Simulation summary

## rearranged form of bare monoclinic HfO2(001), after adsorbing 17.1 HF per nm², reaction HF(g) → HF(surface, split or whole), 1.05 nm² cell
rev-vdW-DF2//r²SCAN+rVV10 results
remark: not checked against measurements; a rebuilt layer, which a real surface needn't reach
integral reaction energy at this coverage, averaged from zero coverage: -1.35 eV
ΔEr averaged over the coverage interval starting at 11.4 nm⁻² and ending at this coverage: -0.90 eV

## ruthenium (0001) surface, bare before adsorption, with 11.9 × 10¹⁴ O atoms/cm² adsorbed, reaction O(g) → O(surface), 0.76 nm² cell
RPBE//r²SCAN+rVV10 results
remark: r2SCAN+rVV10 missed its lab check
integral reaction energy at this coverage, averaged from zero coverage: -4.93 eV

## hydroxylated anatase TiO2(001), with 4.7 terminal OH per nm², after replacing 1.6 OH per nm² by Cl, reaction OH(surface) + HCl(g) → Cl(surface) + H2O(g), 1.28 nm² cell
rev-vdW-DF2//r²SCAN+rVV10 results
remark: not checked against measurements
integral reaction energy at this coverage, averaged from zero coverage: -0.04 eV
ΔEr averaged over the coverage interval starting at 0.8 nm⁻² and ending at this coverage: -0.01 eV

## initially bare Ge(100), with buckled dimers (p(2×2)), after adsorbing 4.7 Cl per nm², reaction 1/2 Cl2(g) → Cl(surface), 1.28 nm² cell
HSE06//r²SCAN+rVV10 results
remark: r2SCAN+rVV10 missed its lab check on metals
integral reaction energy at this coverage, averaged from zero coverage: -2.06 eV
ΔEr averaged over the coverage interval starting at 3.1 nm⁻² and ending at this coverage: -2.02 eV

## hydroxylated bixbyite In2O3(111) (3.4 bridging OH nm⁻²) after exchange of 2.3 OH nm⁻² for Cl, reaction OH(surface) + HCl(g) → Cl(surface) + H2O(g), 1.78 nm² cell
rev-vdW-DF2//r²SCAN+rVV10 results
remark: not checked against measurements
integral reaction energy at this coverage, averaged from zero coverage: -0.82 eV
ΔEr averaged over the coverage interval starting at 1.1 nm⁻² and ending at this coverage: -0.70 eV

## initially bare Ag(111), after adsorbing 3.5 I per nm², reaction HI(g) → I(surface) + 1/2 H2(g), 0.86 nm² cell
rev-vdW-DF2//r²SCAN+rVV10 results
remark: r2SCAN+rVV10 missed its lab check
integral reaction energy at this coverage, averaged from zero coverage: -1.54 eV

## structurally rearranged OH-functionalized amorphous InGaZnO4 surface following OH-to-Br ligand exchange at 3.4 nm⁻², reaction OH(surface) + 1/2 Br2(g) → Br(surface) + 1/2 O2(g) + 1/2 H2(g), 1.16 nm² cell
HSE06//r²SCAN+rVV10 results
remark: not checked against measurements; a rebuilt layer, which a real surface needn't reach; one patch of a glass that a learned potential made
integral reaction energy at this coverage, averaged from zero coverage: 1.25 eV

## rearranged form of bare C54-TiSi2(001), after adsorbing 23.0 H per nm², reaction 1/2 H2(g) → H(surface), 1.57 nm² cell
RPBE//r²SCAN+rVV10 results
remark: not checked against measurements; a rebuilt layer, which a real surface needn't reach
integral reaction energy at this coverage, averaged from zero coverage: 0.02 eV
ΔEr averaged over the coverage interval starting at 15.3 nm⁻² and ending at this coverage: 0.03 eV

## rearranged amorphous SiO2 surface with free OH at an adsorbed HF coverage of 2.8 nm⁻², reaction HF(g) → HF(surface, split or whole), 1.45 nm² cell
rev-vdW-DF2//r²SCAN+rVV10 results
remark: not checked against measurements; a rebuilt layer, which a real surface needn't reach; its edge-sharing tetrahedra may be unusually reactive; one patch of a glass that a learned potential made
integral reaction energy at this coverage, averaged from zero coverage: -1.57 eV
ΔEr averaged over the coverage interval starting at 1.4 nm⁻² and ending at this coverage: -1.28 eV

## Si(110) bearing one H per top Si atom, following adsorption of 4.8 HCl per nm², reaction HCl(g) → HCl(surface, split or whole), 1.25 nm² cell
RPBE//r²SCAN+rVV10 results
remark: r2SCAN+rVV10 missed its lab check on metals; a rebuilt layer, which a real surface needn't reach
integral reaction energy at this coverage, averaged from zero coverage: -0.31 eV
ΔEr averaged over the coverage interval starting at 3.2 nm⁻² and ending at this coverage: -0.52 eV

## molybdenum (100) surface, bare before adsorption, with 5.1 × 10¹⁴ F atoms/cm² adsorbed, reaction F(g) → F(surface), 0.79 nm² cell
r²SCAN+rVV10 results
remark: this method missed its lab check; r2SCAN+rVV10's magnetism here may be an artefact
integral reaction energy at this coverage, averaged from zero coverage: -5.45 eV

## H-covered InP(110) at a coverage of 4.1 H atoms/nm², starting from the clean surface, reaction H(g) → H(surface), 1.47 nm² cell
HSE06//r²SCAN+rVV10 results
remark: r2SCAN+rVV10 missed its lab check on metals
integral reaction energy at this coverage, averaged from zero coverage: -2.47 eV

## pre-fluorinated wurtzite ZnO(10-10) (rearranged, F-bearing) that has lost 0.7 O/nm² and gained 2 F in place of each lost atom, reaction O(surface) + 2 HF(g) → 2 F(surface) + H2O(g), 1.34 nm² cell
HSE06//r²SCAN+rVV10 results
remark: not checked against measurements; a rebuilt layer, which a real surface needn't reach
integral reaction energy at this coverage, averaged from zero coverage: -1.31 eV

## copper (110) surface, bare before adsorption, with 2.8 × 10¹⁴ Cl atoms/cm² adsorbed, reaction HCl(g) → Cl(surface) + 1/2 H2(g), 0.72 nm² cell
rev-vdW-DF2//r²SCAN+rVV10 results
remark: r2SCAN+rVV10 missed its lab check
integral reaction energy at this coverage, averaged from zero coverage: -1.34 eV

## hydroxylated rutile SnO2(110), with 4.7 terminal OH and 4.7 bridging OH per nm², after replacing 0.8 OH per nm² by F, reaction OH(surface) + HF(g) → F(surface) + H2O(g), 1.29 nm² cell
RPBE//r²SCAN+rVV10 results
remark: not checked against measurements; sensitive to the slab's thickness
integral reaction energy at this coverage, averaged from zero coverage: -0.31 eV

## AlN(10-10), with one NH2 on each top Al and one H on each top N, after replacing 4.3 NH2 per nm² by Cl, reaction NH2(surface) + 1/2 Cl2(g) → Cl(surface) + 1/2 N2(g) + H2(g), 0.93 nm² cell
RPBE//r²SCAN+rVV10 results
remark: not checked against measurements
integral reaction energy at this coverage, averaged from zero coverage: -1.05 eV